DFT results

Calculations on perovskite SrTiO3 with 1 Sr replaced by Pb in a supercell of 8 formula units (stress-free, space group R3, pseudocubic axes a ≤ b ≤ c) with PBEsol on r2SCAN+rVV10 geometries (remark: not checked against measurements) yield a mean Born effective charge of Sr along a of 2.58 e, a mean Born effective charge of Sr along b of 2.58 e, a mean Born effective charge of Sr along c of 2.58 e, a mean Born effective charge of Pb along a of 3.55 e, a mean Born effective charge of Pb along b of 3.55 e and a mean Born effective charge of Pb along c of 3.55 e.
Calculations on a (111)-oriented SrTiO3/BaZrO3 perovskite superlattice (period of 1 + 1 cation planes, relaxed to zero stress, I-4, pseudocubic frame with a ≤ b ≤ c) with PBEsol on r2SCAN+rVV10 geometries (remark: not checked against measurements; its symmetry isn't settled) yield a mean Born effective charge of Sr along a of 2.56 e, a mean Born effective charge of Sr along b of 2.56 e, a mean Born effective charge of Sr along c of 2.61 e, a mean Born effective charge of Ba along a of 2.71 e, a mean Born effective charge of Ba along b of 2.71 e and a mean Born effective charge of Ba along c of 2.76 e.